Computed values

Compound  Space group  Theory  Mean distance from S to its 3 nearest neighbours [Å]  Mean distance from Te to its 3 nearest neighbours [Å]
ordered InSbTe2.5S0.5  Cm, No. 8  r²SCAN+D3(BJ)  2.613  2.997